Calculated properties

Mn12Ge5 [I4/m], wavelength: 633, thickness: 10 by r2SCAN, for the best-conducting or the mean polarisation (remark: above a zero of ε1 at 0.75 eV that is too damped to count) → lowest plasmon energy (best-conducting or mean polarization) 15.97 eV
Ga4GeSb2Te [I-4], temperature: 600, bands: hse06, carriers: holes, doping: 19 by strained cells' stresses (r2SCAN+rVV10) → longitudinal modulus used as AMSET input 101 GPa